{"formula": "beta-Si3N4", "sg": "P63/m", "case": "Cr on Si's site, net spin 1 μB at charge +1 and 2 μB at charge 0", "xc": "r²SCAN", "remark": "from an extrapolated curve; such barriers missed their lab check, and real ones can be far lower", "classical hole capture barrier at charge 0 from the configuration coordinate diagram [eV]": 0.02, "Marcus activation energy for hole capture by the defect in charge state 0 [eV]": 0.02}
{"formula": "wurtzite AlN with Mg on 25% of the cation sites and Mo on 8.33% of the cation sites", "case": "stress-free, one quasi-random Al32Mg12Mo4N48 cell, lowest unconstrained path found for polarization reversal in 48 formula units", "xc": "HSE06 on r2SCAN+rVV10 geometries", "computed energy gap (at the transition state) [eV]": 1.0}
{"formula": "amorphous In-Ga-Zn oxide (In:Ga:Zn = 2:2:1)", "case": "Zn atom (bonded to 4 O; 3.41 Å from the defect) at interstitial H (charge +1; as a hydroxyl; nearest metals Ga at 2.4 Å, In at 2.5 Å, Ga at 2.7 Å, Ga at 2.8 Å and In at 3.2 Å)", "xc": "HSE06 on r2SCAN geometries", "remark": "such values missed their lab check; a learned potential made the glass", "zinc-67 quadrupolar coupling C_Q [MHz]": 23.0}
{"formula": "amorphous oxide with a metal composition of In:Ga:Zn = 10:1:1", "case": "O atom (bonded to 4 In at 2.09 to 2.22 Å), non-defective cell, melt-quench realization 4", "xc": "HSE06 on r2SCAN geometries", "remark": "such values missed their lab check; a learned potential made the glass", "¹⁷O quadrupole coupling constant (C_Q) [MHz]": -2.17}
{"formula": "bare monoclinic ZrO2(-111)", "case": "surface Zr atom (bonded to 6 O, and to O of the adsorbate; 1.3 Å below the adsorbate-free surface's top heavy atom; one of 2 alike) beside reacted acetylacetone (enol) (split into C5H7O2 (on Zr) and H (on O)), coverage 0.75 per nm²", "xc": "HSE06 ΔSCF on r2SCAN+rVV10 geometries", "remark": "its lab check passed, but had no case like this; its calibration, in a metal, may not carry over; other products may be lower; less sure for a transition metal in a compound", "binding energy Eb of the zirconium 3d5/2 level with respect to the vacuum level of the surface without adsorbates (calibrated to one measured line) [eV]": 186.87}
{"formula": "an isolated pair of neutral Rh and Ta atoms", "case": "lowest electronic state found", "xc": "scalar-relativistic r2SCAN", "energy gap between the two lowest electronic configurations found at 0.35 Å [eV]": 0.02, "energy gap between the two lowest electronic configurations found at 0.4 Å [eV]": 0.69, "energy gap between the two lowest electronic configurations found at 0.45 Å [eV]": 0.02, "energy gap between the two lowest electronic configurations found at 0.5 Å [eV]": 0.36, "energy gap between the two lowest electronic configurations found at 0.6 Å [eV]": 0.15, "energy gap between the two lowest electronic configurations found at 0.7 Å [eV]": 0.83}
{"formula": "Cl atom transfer from adsorbed CH3Cl to the Si-terminated TaSi2(10-12) surface, leaving CH3*", "xc": "RPBE//rev-vdW-DF2", "remark": "a structure isn't fully relaxed; the reactant is unbound in this method, so this means little", "activation energy (Ea) relative to the adsorbed reactant state [eV]": 0.84}
{"formula": "reaction Ru(MeCp)2(g) + 12 NH3(g) → Ru(s) + 12 HCN(g) + 19 H2(g)", "xc": "CCSD(T) with measured sublimation enthalpies", "heat of reaction at 298 K (ΔH) [eV]": 20.51}
{"formula": "tetragonal (P42/nmc) HfO2 with Ba on 3.12% of the cation sites and Nb on 6.25% of the cation sites", "case": "stress-free, one quasi-random Hf29Nb2BaO64 cell", "xc": "r2SCAN+rVV10", "remark": "the tetragonal cell is distorted, and is tetragonal only on average", "ECN of O": 3.3, "average bond distance of O to its bonded neighbors [Å]": 2.129}
{"formula": "gas-phase negative ion formation via e⁻ + MnH(CO)3 → Mn(CO)3⁻ + H", "xc": "CCSD(T)//ωB97X-D3(BJ)", "remark": "not checked against measurements; some of this molecule's thresholds have a large triples correction; a ground state's spin is unsure; spin-contaminated", "thermodynamic threshold energy at 0 K [eV]": 1.27}
{"formula": "a-SiO2 with OH:Si = 1:6 (Si36O75H6 cell)", "case": "reaction Si-O + H2O → Si-OH + H-O of one molecule with one Si-O bond, single site chosen for a low-energy product: bond length 1.62 Å, Si under attack with 4 O neighbors, departing O with 2 Si neighbors and a bond angle of 152°", "xc": "transition-state theory on r2SCAN+rVV10", "remark": "not checked against measurements; the glass is a bond-switching model; may be several orders of magnitude too high; no tunnelling or back reaction", "log10 of the rate constant in s⁻¹ from the pre-reaction complex at 25 °C": -14.7, "log10 of the reaction rate per bond in s⁻¹ at 25 °C, in equilibrium with the gas at 1 bar": -14.7}
{"formula": "Al(111) with a terrace Br coverage of 0.9 nm⁻²", "case": "etch step *AlBr + *Br → AlBr2(g) (the Al is an adatom, and takes Br from the terrace), 1.10 nm^2 surface supercell", "xc": "rev-vdW-DF2//r2SCAN+rVV10", "remark": "not checked against measurements; the saddle may be that of another motion", "activation energy barrier [eV]": 0.04, "Ea,rev (from the adsorbed products) [eV]": 0.31}